{"formula": "wurtzite zinc oxide", "sg": "P6₃mc, hexagonal", "case": "Pb substituting for Zn, charge +1, spin 1/2, about C3v symmetry, nucleus: Zn with 4 O at 1.97 to 1.98 Å, 5.24 Å from the atom with the most spin", "xc": "HSE", "⁶⁷Zn quadrupolar coupling constant C_Q [MHz]": 1.91, "asymmetry of the EFG tensor": 0.00, "spin-up minus spin-down electron count in the atom's Voronoi cell [electrons]": 0.001}